O-site vacancy in a low-density amorphous InGaZnO4 model (5.53 g/cm³) (N = 168 atoms, sample 6, EF − E_CBM = 0, with respect to ½O2) was studied in HSE06 (relaxed in HSE06) (remark: a learned potential made the glass; not checked against measurements), where its lowest defect formation energy over all sites, charge state 0 equals 2.22 eV.

Within DD-PBE0, V_O defect in amorphous In-Ga oxide, In/Ga = 1/1 (N = 180 atoms, sample 8, EF − E_CBM = 0, with respect to ½O2) (remark: a learned potential made the glass; not checked against measurements; corrected for the glass's own relaxation) is found to have a lowest defect formation energy over all sites, charge state +2 of 2.72 eV.

Within r2SCAN, oxygen vacancy (V_O) in amorphous indium gallium zinc oxide with In:Ga:Zn = 2:1:1 (N = 171 atoms, sample 7, EF − E_CBM = 0, with respect to ½O2) (remark: a learned potential made the glass; not checked against measurements) is found to have a lowest defect formation energy over all sites, charge state +2 of 1.54 eV and a lowest defect formation energy over all sites, charge state 0 of 2.39 eV.

interstitial H in amorphous In-Ga-Zn oxide (In:Ga:Zn = 2:1:2) (161-atom sample no. 1, Fermi level at the conduction band minimum, against ½H2) was studied in HISS (remark: a learned potential made the glass; not checked against measurements; includes a lasting rearrangement of the glass), where its energy of formation at the most favourable site as a hydroxyl group with two neighbouring trapped electrons (charge -1) equals 0.26 eV.

H at an interstitial site in amorphous In-Zn oxide (In:Zn = 1:5 at. ratio) (N = 150 atoms, sample 4, EF − E_CBM = 0, with respect to ½H2) was studied in HISS (remark: a learned potential made the glass; not checked against measurements), where its lowest defect formation energy over all sites, charge state +1 equals -0.92 eV and its lowest formation energy over sites at charge -1, considering only hydride configurations at -1 equals 0.25 eV.

Within HSE06, H at an interstitial site in amorphous In-Ga oxide (In:Ga = 1:5 at. ratio) (N = 180 atoms, sample 8, EF − E_CBM = 0, with respect to ½H2) (remark: a learned potential made the glass; not checked against measurements) is found to have a lowest defect formation energy over all sites, charge state +1 of -0.54 eV, a lowest formation energy over sites at charge -1, considering only hydride configurations at -1 of 0.41 eV and an energy of formation at the most favourable site as a hydroxyl group with two neighbouring trapped electrons (charge -1) of -0.29 eV.

Within r2SCAN, oxygen vacancy (V_O) in amorphous indium gallium zinc oxide with In:Ga:Zn = 2:3:1 (N = 174 atoms, sample 3, EF − E_CBM = 0, with respect to ½O2) (remark: a learned potential made the glass; not checked against measurements) is found to have a lowest defect formation energy over all sites, charge state +2 of 2.08 eV and a lowest defect formation energy over all sites, charge state 0 of 2.68 eV.

Within DD-PBE0, interstitial H in amorphous In-Ga-Zn oxide (In:Ga:Zn = 1:2:1) (171-atom sample no. 6, Fermi level at the conduction band minimum, against ½H2) (remark: a learned potential made the glass; not checked against measurements; includes a lasting rearrangement of the glass) is found to have an energy of formation at the most favourable site as a hydroxyl group with two neighbouring trapped electrons (charge -1) of -0.37 eV.

Within DD-PBE0, H interstitial in amorphous In-Ga-Zn-O (In:Ga:Zn = 1:4:1) (N = 174 atoms, sample 8, EF − E_CBM = 0, with respect to ½H2) (remark: a learned potential made the glass; not checked against measurements) is found to have a lowest defect formation energy over all sites, charge state +1 of -0.27 eV and a lowest formation energy over sites at charge -1, considering only hydride configurations at -1 of 0.00 eV.

H interstitial in amorphous In-Ga-Zn-O (In:Ga:Zn = 10:1:1) (N = 177 atoms, sample 7, EF − E_CBM = 0, with respect to ½H2) was studied in HSE06 (remark: a learned potential made the glass; not checked against measurements; includes a lasting rearrangement of the glass), where its energy of formation at the most favourable site as a hydroxyl group with two neighbouring trapped electrons (charge -1) equals -0.18 eV.

H interstitial in amorphous In-Ga-Zn-O (In:Ga:Zn = 2:2:1) (N = 168 atoms, sample 8, EF − E_CBM = 0, with respect to ½H2) was studied in HISS (remark: a learned potential made the glass; not checked against measurements), where its lowest defect formation energy over all sites, charge state +1 equals -0.51 eV, its lowest formation energy over sites at charge -1, considering only hydride configurations at -1 equals 0.35 eV and its energy of formation at the most favourable site as a hydroxyl group with two neighbouring trapped electrons (charge -1) equals 0.13 eV.

H interstitial in amorphous In-Ga-Zn-O (In:Ga:Zn = 1:1:4) (N = 156 atoms, sample 5, EF − E_CBM = 0, with respect to ½H2) was studied in HISS (remark: a learned potential made the glass; not checked against measurements), where its lowest defect formation energy over all sites, charge state +1 equals -0.74 eV and its lowest formation energy over sites at charge -1, considering only hydride configurations at -1 equals 0.24 eV.

Within r2SCAN, H at an interstitial site in amorphous In-Zn oxide (In:Zn = 5:1 at. ratio) (N = 174 atoms, sample 6, EF − E_CBM = 0, with respect to ½H2) (remark: a learned potential made the glass; not checked against measurements) is found to have a lowest defect formation energy over all sites, charge state +1 of -1.76 eV and a lowest formation energy over sites at charge -1, considering only hydride configurations at -1 of 1.12 eV.

H at an interstitial site in amorphous In-Ga oxide (In:Ga = 3:1 at. ratio) (N = 180 atoms, sample 2, EF − E_CBM = 0, with respect to ½H2) was studied in DD-PBE0 (remark: a learned potential made the glass; not checked against measurements), where its lowest defect formation energy over all sites, charge state +1 equals -1.08 eV, its lowest formation energy over sites at charge -1, considering only hydride configurations at -1 equals 0.59 eV and its energy of formation at the most favourable site as a hydroxyl group with two neighbouring trapped electrons (charge -1) equals 0.00 eV.

Within DD-PBE0, an O vacancy in amorphous In-Zn oxide (In:Zn = 1:3) (mean over samples, Fermi level at the conduction band minimum, against ½O2) (remark: a learned potential made the glass; not checked against measurements) is found to have a lowest defect formation energy over all sites, charge state +2 of 2.33 eV and a lowest defect formation energy over all sites, charge state 0 of 2.42 eV.

Within DD-PBE0, oxygen vacancy (V_O) in amorphous indium gallium zinc oxide with In:Ga:Zn = 1:3:2 (N = 168 atoms, sample 2, EF − E_CBM = 0, with respect to ½O2) (remark: a learned potential made the glass; not checked against measurements; corrected for the glass's own relaxation) is found to have a lowest defect formation energy over all sites, charge state +2 of 3.55 eV.

V_O defect in amorphous In-Ga oxide, In/Ga = 1/2 (N = 180 atoms, sample 4, EF − E_CBM = 0, with respect to ½O2) was studied in HSE06 (remark: a learned potential made the glass; not checked against measurements), where its lowest defect formation energy over all sites, charge state 0 equals 2.72 eV.

H at an interstitial site in amorphous In-Zn oxide (In:Zn = 1:2 at. ratio) (N = 156 atoms, sample 3, EF − E_CBM = 0, with respect to ½H2) was studied in HISS (remark: a learned potential made the glass; not checked against measurements; includes a lasting rearrangement of the glass), where its energy of formation at the most favourable site as a hydroxyl group with two neighbouring trapped electrons (charge -1) equals -0.62 eV.

H interstitial in amorphous In-Ga-Zn-O (In:Ga:Zn = 2:1:3) (N = 162 atoms, sample 3, EF − E_CBM = 0, with respect to ½H2) was studied in HSE06 (relaxed in HSE06) (remark: a learned potential made the glass; not checked against measurements), where its lowest defect formation energy over all sites, charge state +1 equals -1.01 eV and its lowest formation energy over sites at charge -1, considering only hydride configurations at -1 equals 0.62 eV.